Computed values

According to revPBE+D3(BJ), Sn3C2Ge (P3m1) (-2.4% biaxial strain in the (0001) plane) has a calculated band gap of 0.0 eV.
According to HSE06@PBE, Zn2GeSiN4 (Pc) (+1% biaxial strain in the (100) plane) has a calculated band gap of 3.8 eV.
At the r2SCAN level, the tungsten zirconium sulfide WZrS4 (#187) (ε_biax = +3% in the (0001) plane) shows a calculated band gap of 0.0 eV.
At the PBE+D3 level, Ag2AsIPb (#156) (ε_biax = -0.75% in the (0001) plane) shows a calculated band gap of 0.5 eV.
According to HSE06@PBE, GeSi7 (Pmm2) (at 3 GPa) has a calculated band gap of 1.0 eV.
According to HSEsol, ordered GaP0.5Sb0.5 (#115) (+3% biaxial strain parallel to (001), zero out-of-plane strain) has a calculated band gap of 0.6 eV.
According to GW (G₀W₀@PBEsol), ordered Mg0.5Hg0.5S (#160) has a calculated band gap of 1.5 eV.
At the HSE06 level, Hg4S3Se (P3m1) shows a calculated band gap of 0.2 eV.